Computed values

compound & space group & case & theory & remark & result \\
\hline
Ta$_{3}$Ga$_{2}$ & P4/mbm & (100) facet, 10.3-Å-thick slab & PBEsol & - & work function φ 4.45 eV \\
ScN & - & slab model of the (110) surface, thickness of about 10 Å, with substitution of the outermost Sc by Ta & PBEsol & - & work function φ 4.11 eV \\
VNbCN & P3m1 & (11$\bar{2}$0) facet, 4.4-Å-thick slab & PBE & - & mean nearest-neighbor separation 1.997 angstrom; film thickness measured between the outermost atomic centers 2.877 angstrom; shortest interatomic distance 1.902 angstrom \\
In3GaSe3S & Pm & sheet, 1 layer & LDA & doubtful & electron affinity 4.62 eV \\
fluorite-type AuGa$_{2}$ & - & (111) facet, 14.3-Å-thick slab & PBEsol & - & DOS near E$_{F}$ (about ±0.2 eV) 0.397 states/eV per atom \\
FeCo$_{7}$ & P4/mmm & Au$_{Co}$ center (site 2 of 4), 7.14% Au-doped & PBEsol & - & DOS near E$_{F}$ (about ±0.4 eV) 1.153 states/eV per atom; degree of spin polarisation around E$_{F}$ -56.67 %; net magnetic moment of the simulation cell (spin only) 26.04 μ_B; maximum spin magnetic moment on a single atom 2.474 μ_B \\
SrIn2As2 & P63/mmc & Si substituting for As, 1 in 12 & MACE-MPA-0 (machine-learned potential) & - & substitution energy E$_{sub}$ 1.40 eV \\
β-tin Si & I4$_{1}$/amd & (001) facet, 9.8-Å-thick slab & PBEsol & doubtful & DOS near E$_{F}$ (about ±0.2 eV) 0.388 states/eV per atom \\